Computed values

With r²SCAN shifted to the HSE06 gap, we obtain for RbCuO₂ (space group Cmcm) a refractive index n_a at 589 nm of 1.55, an index of refraction for b-polarized light (589 nm) of 1.94 and a refractive index at 589 nm for light polarized along c of 2.22.
Calculations on LiPrHf₂N₄ (space group Cmcm) with r²SCAN shifted to the HSE06 gap yield a refractive index n_a at 589 nm of 3.60, an index of refraction for b-polarized light (589 nm) of 3.04 and a refractive index at 589 nm for light polarized along c of 2.85.
With r²SCAN+U shifted to the HSE06 gap, we obtain for TiTaMoO₆ (space group P3̄1c) an ordinary refractive index at 589 nm of 2.66 and a refractive index at 589 nm for light polarized along c of 2.48.
Calculations on Tl₃Cu₂O₄ (space group C2/c) with r²SCAN shifted to the HSE06 gap yield a principal refractive index at 589 nm (29° from a) of 2.75, an index of refraction for b-polarized light (589 nm) of 2.96 and a refractive index n for 589 nm light polarised at 10° to the c axis of 3.45.